First-principles data

Crystal & Space group & Case & Functional & Remark & Result \\
\hline
reaction Al(N(CH3)2)3Cl* → Al(N(CH3)2)2Cl* + N(CH3)2* on Al/Cu-terminated θ-CuAl2(101) & - & - & rev-vdW-DF2 & this method missed its lab check; the surface itself rearranges; the barrier may be too low, as DFT didn't follow the whole path & intrinsic activation energy of the surface step, from the adsorbed reactant 0.15 eV \\
monoclinic ZrO2 & P21/c & La on Zr's site next to Ti on Zr's site, in its lowest form at each charge & HSE06 & the supercell may bias an open shell's anisotropy; not checked against measurements & P_min (q = -2, EF at VBM), lowest principal value of the elastic dipole tensor Pij (P > 0 for expansion) 9.1 eV; middle eigenvalue of the elastic dipole tensor, charge state -2, EF at the valence band maximum (positive for lattice expansion) 13.2 eV; maximum eigenvalue of the elastic dipole tensor Pij for q = -2 and EF = E_VBM (positive = expansive) 25.6 eV \\
quartz-type GeO2 & - & defect pair of N substituting for O and N substituting for O, charge +1, spin 1/2, about C1 symmetry, nucleus: O with 2 Ge at 1.72 to 1.75 Å, 3.66 Å from the atom with the most spin & r2SCAN on HSE06 geometries & in a test radical the isotropic part was over 25% off the all-electron value & ¹⁷O Fermi contact term -5.05 MHz; electron–nuclear dipolar coupling constant T for ¹⁷O (A∥ = A_iso + 2T) -1.99 MHz \\
the reaction Si3H8* → SiH3SiH2* + SiH3* on Si-terminated CoSi2(111) precovered with 2.7 Me-amd per nm² & - & 1.49 nm² cell, Me-amd: N,N'-dimethylacetamidinate & harmonic transition-state theory on RPBE//rev-vdW-DF2 & the layer has a lower arrangement that the search missed; the barrier may be too high, as the path starts above the reactants' lowest state; the layer rearranges into a higher form than its reference, and a lower one may exist; the reactant is unbound in this method, so this means little & 200 °C forward rate constant, log10(k/s⁻¹) -9.2; 300 °C forward rate constant, log10(k/s⁻¹) -5.5; 400 °C forward rate constant, log10(k/s⁻¹) -3.0 \\
bare GaSb(110) & - & etch step (*Br)(*SbH)GaBr2 → the surface without it + GaBr3(g) (GaBr3 leaving; once the site has reacted with 3 HBr), 1.58 nm² cell & r2SCAN+rVV10 & - & ZPE correction to the reaction energy with products fully separated -0.02 eV \\
2H-MoS2 & P63/mmc & Re on Mo's site next to a vacancy of S, 2H polytype, at the measured lattice, charge +1 & r2SCAN & - & net atomic charge from Bader analysis for one Mo atom 4.0 Å from the center of the defect 1.25 e; net atomic charge from Bader analysis for one Mo atom 4.1 Å from the center of the defect 1.25 e \\
ZB GaN containing 16.7% beryllium and 16.7% titanium (cation basis) & - & stress-free, one quasi-random Ga32Be8Ti8N48 cell & r2SCAN+rVV10 & - & mean Ga charge state from Bader partitioning, positive for electron loss 1.64 e; mean Ti charge state from Bader partitioning, positive for electron loss 2.02 e; mean Be charge state from Bader partitioning, positive for electron loss 1.73 e; mean N charge state from Bader partitioning, positive for electron loss -1.72 e \\
La in place of Hf at the 180° domain wall on (010) in polar orthorhombic (Pca21) HfO2 & - & with the tetragonal pattern kept and the polar layers in register, at -2% biaxial strain across the polar axis, charge -1, defect at (0, 0, 0) of the non-polar parent's cell, one defect per 52 Å² of wall & r2SCAN+rVV10 & not checked against measurements; the wall slides freely from some places; uncorrected for its images' field, which can attract the wall & binding energy between defect and domain wall, Eb > 0 for attraction 0.361 eV \\
amorphous InGaZnO4 & - & O atom (bonded to 2 In and 2 Ga; 2.76 Å from the defect) at an O vacancy holding one H (charge -1; as H on metal; the missing O was bonded to 3 In and 1 Zn; nearest metals In at 2.1 Å, In at 2.1 Å, In at 2.4 Å, Zn at 2.4 Å and Zn at 3.0 Å) & r2SCAN & not checked against measurements; a learned potential made the glass; it may ionize in a larger cell; metals trap two of the electrons, and in HSE06 such forms are almost never as stable as charge +1; without the cell's charged background, about 0.2 eV higher per unit of positive charge; with the core hole its sign may differ & initial-state oxygen 1s core-electron binding energy minus its mean value in the film without defects 0.00 eV; initial-state chemical shift of the O 1s XPS binding energy from the same atom's defect-free value 0.02 eV \\
β-phase Ga2O3 (010) facet with a hydroxyl layer of 5.8 terminally bound and 5.8 bridge-bonded OH per nm² & - & F atom (bonded to Mo; F-Mo 1.83 Å; one of 2 alike) of intact adsorbed MoF6, coverage 0.73 per nm² & r2SCAN on r2SCAN+rVV10 geometries & at best metastable, as a reacted form is lower; a bond of the surface opens; less sure, as electrons probably drifted into a level that the hole pulls down & Bader charge on F in the core-hole state, including the charge of the hole 0.05 e; ΔN_Bader of the adsorbate (core-hole state minus ground state, overestimates charge transfer) 0.45 \\
beta-Si3N4 & - & defect pair of a N vacancy defect and P substituting for Si, on the N site with 3 Si neighbours at a mean 1.74 Å, net spin 0 μB at charge -2 and 1 μB at charge -3 & HSE06 & it has rearranged away from the named sites; such energies were too low in their lab check & photon energy of vertical emission on electron capture at charge -2, if radiative 0.13 eV; vertical absorption energy for exciting an electron from the defect at charge -3 to the conduction band 3.05 eV; vertical emission energy for recombination of a valence band hole with the defect in charge state -3 2.72 eV; vertical absorption energy for exciting a valence band electron to the defect at charge -2 5.63 eV \\
gaseous InMe2(NiPr2) & - & name: (diisopropylamido)dimethylindium & G0W0@ωB97X-D3(BJ)//ωB97X-D3(BJ) & not checked against measurements & IE of occupied level 20, numbered from the top with degenerate levels merged 23.8 eV; IE of occupied level 21, numbered from the top with degenerate levels merged 24.6 eV; IE of occupied level 22, numbered from the top with degenerate levels merged 27.0 eV \\
α-Al2O3 & - & Co substituting for Al, charge -1, spin 3/2, about C3 symmetry & r2SCAN on HSE06 geometries & - & N↑ − N↓ summed over all Al atoms 0.01 electrons; N↑ − N↓ summed over all Co atoms 2.65 electrons; N↑ − N↓ summed over all O atoms 0.34 electrons \\
α-quartz SiO2 & - & defect pair of Zr substituting for Si and Ga substituting for Si, net spin 2 μB at charge +1 and 1 μB at charge 0, in a metastable form at charge 0 & r2SCAN & it has rearranged away from the named sites; the same atoms are lower as another defect; one charge would lose its carrier to a band; this method missed its lab check & (+/0) defect level above the top of the valence band -0.39 eV; (+/0) defect level below the bottom of the conduction band 7.00 eV \\
diamond-cubic Ge & Fd-3m & C on Ge's site next to In on Ge's site, at the measured lattice, charge -1, atom: In with 1 C at 2.27 Å and 3 Ge at 2.60 to 2.61 Å, part of the defect & r2SCAN & - & ground-state partial charge on indium from Bader analysis 0.64 e \\
(110) cubic Ir surface & Fm-3m, #225 & unreconstructed & PBEsol & not checked against measurements & surface energy 3.34 J m⁻² \\